- FeBiB$_{2}$O$_{6}$ in R$\bar{3}$: PET-OMat-S (machine-learned potential) (remark: not the ground state) compression modulus 142 GPa
- Th$_{2}$HfO$_{3}$I$_{6}$ in Cm: rVV10 compression modulus 45 GPa
- InSiTe$_{2}$S in C2: SevenNet-l3i5+D3(BJ) (machine-learned potential) compression modulus 25 GPa
- ReW$_{2}$Ta$_{2}$ in I4mm: DFT-PBEsol compression modulus 289 GPa
- InBAl$_{6}$N$_{8}$ in P3m1: DFT-PBEsol compression modulus 197 GPa
- Ca$_{6}$Se$_{3}$Te$_{2}$S in C2/m: DFT-PBEsol compression modulus 48 GPa
- GaNiP in F$\bar{4}$3m: MACE-MPA-0 (machine-learned potential) compression modulus 99 GPa
- LiAuH2 in R-3m: PET-MAD-S 1.6 (machine-learned potential) compression modulus 37 GPa
- chalcopyrite MgSiP2 in I-42d: DFT-PBEsol compression modulus 76 GPa
- Cs₂ZnF₄ in I4/mmm, tetragonal: PET-MAD-S 1.6 (machine-learned potential) compression modulus 36 GPa
- AlZnCuPd in F$\bar{4}$3m: DFT-PBEsol compression modulus 152 GPa
- Ir2ZnAl in P4/mmm: DFT-PBEsol compression modulus 243 GPa